* V12Cr (R-3m): DFT-r2SCAN μ_Cr -0.30 μ_B
* Ag4Au5Cu (P4/mmm, #123): DFT-r2SCAN average Bader charge of Cu 0.38 e, average Bader charge of Ag 0.21 e, average Bader charge of Au -0.25 e
* Co5P3Sc (Pnma, #62): DFT-r2SCAN largest sphere-integrated spin magnetic moment 1.28 μ_B, average spin splitting in the highest 1 eV of occupied states 0.015 eV, avg. spin splitting (CBM to CBM + 1 eV) 0.015 eV, largest transport spin polarization 7 %, energy of the most stable non-altermagnetic spin configuration with respect to the most stable altermagnetic one -11 meV per magnetic atom
* BaInNi2 (Pmma, #51): DFT-r2SCAN size of the In NMR quadrupolar coupling CQ 234 MHz, highest In NQR frequency 38.7 MHz
* AlNbPd6 (P4/mmm, #123): DFT-r2SCAN ⟨V_Bader⟩(Nb) 12.5 Å^3, ⟨V_Bader⟩(Pd) 16.4 Å^3, ⟨V_Bader⟩(Al) 8.1 Å^3
* BaCu2GeSe4 (P3_121, #152): r²SCAN+SOC VB spin splitting 16 meV, valence-band spin-splitting coefficient α 0.25 eV Å, CB spin splitting 0.00 meV, conduction-band spin-splitting constant α 0.09 eV Å
* cuspidine-type Ga2O9Pr4: DFT-r2SCAN O 2p PDOS per atom integrated over occupied states 4.9, occupied O 2p band center relative to the valence band maximum -1.38 eV
* Mg12Sn7Sr2 (P-6, #174), 119Sn Mössbauer spectrum: DFT-r2SCAN mean isomer shift δ with respect to CaSnO3 or SnO2 1.83 mm/s